DFT results

Compound & Symmetry & System & lab value & Theory & Remark & Result \\
\hline
Co6Ni5Zn & P4/mmm & double counting: fixed, kelvin: 600 & - & PBEsol+DMFT at 600 K with a fixed double counting & - & magnetic ions' share of the states at the poorer edge of the gap by DMFT, taken as 0 if there is no gap or a wide band sets it 0.00 % \\
CrNiAg2 & Pma2 & - & - & r²SCAN & the magnetic order is undecided & largest atomic moment 3.05 μB; magnetisation 0.12 T; size of the spin polarisation at Fermi level 39 % \\
MnRh3Sb4 & Pmc21 & - & - & r²SCAN+rVV10 & - & largest atomic moment 4.07 μB; magnetisation 0.00 T; size of the spin polarisation at Fermi level 0.00 %; lead of parallel spins over the best other order -29 meV per magnetic atom \\
Lu2HSe & P4/nmm & - & - & r²SCAN & - & net magnetic moment 0.00 μB/atom \\
Ta₄B₃ & I-43d & - & - & r²SCAN & - & formation energy -0.57 eV/atom \\
CoRhZn₂ & I4/mmm & - & - & r²SCAN & - & volume 12.9 Å³/atom \\
YPt₇Al₄ & I4/mmm & - & - & r²SCAN & - & net magnetic moment 0.00 μB/atom \\
berlinite (aluminium phosphate) & - & - & bulk modulus = 36 GPa (berlinite, single crystal, isothermal, K' assumed 4, diamond anvil cell XRD) & r²SCAN+rVV10 & - & bulk modulus 37 GPa \\
MnFe2B & Pnma & - & - & GGA-PBEsol & - & volume 9.2 Å³/atom \\
MgAl₂Se₄ & R-3m & - & - & HSE & - & calculated least direct gap 2.09 eV \\
V₂ZnSi₃ & C2 & - & - & r²SCAN & - & largest atomic moment 0.52 μB; magnetisation 0.02 T; size of the spin polarisation at Fermi level 6 % \\
SrCaFeNbO₆ & C2/c & - & - & r²SCAN & - & net magnetic moment 0.00 μB/atom \\
YAu₃O₆ & C2/m & - & - & r²SCAN & - & volume 14.1 Å³/atom \\
ZnGa₂SiN₄ & P3m1 & - & - & r²SCAN & - & formation energy -0.57 eV/atom \\
pyrochlore Y₂Os₂O₇ & - & - & - & HSE & - & calculated band gap 1.34 eV \\
SrMnO₂ & Pna2₁ & - & - & HSE & - & mean altermagnetic splitting in HSE06 0.008 eV \\
Ba3Co3Fe2O12 & Ia-3d & - & - & r²SCAN+U & - & largest atomic moment 3.90 μB; magnetisation 0.21 T; lead of parallel spins over the best other order -320 meV per magnetic atom \\
jacobsite (Mn ferrite) & - & - & formation enthalpy = -1.815 eV/atom (cubic, 298 K) & r²SCAN+U+rVV10 & - & formation energy -1.83 eV/atom \\
Mn₆WO₁₂ & R-3 & - & - & r²SCAN & - & bulk modulus 176 GPa \\
Mg₂P₂O₆·10H₂O & P-1 & - & - & r²SCAN+rVV10 & - & density 1.82 g/cm³; energy above competing phases 39 meV/atom; cohesive energy 4.05 eV/atom \\
ZrTiCr₂As₂ & Pmc2₁ & - & - & r²SCAN & - & net magnetic moment 0.02 μB/atom \\
ScMnSi & P-62m & double counting: fixed, kelvin: 600 & - & PBEsol+DMFT at 600 K with a fixed double counting, paramagnetic & - & paramagnet's gap by DMFT 0.0 eV; paramagnet's largest lasting local moment along one axis by DMFT 2.70 μB; largest instantaneous local moment along one axis by DMFT 3.11 μB \\
Cu₂₀Fe₂O₁₃ & R-3m & - & - & r²SCAN+U & - & volume 12.5 Å³/atom \\
LaCu₂Au₄ & P2₁2₁2₁ & - & - & r²SCAN & - & density 13.57 g/cm³; energy above competing phases 39 meV/atom; cohesive energy 4.07 eV/atom; states at Fermi level 0.43 per eV per atom \\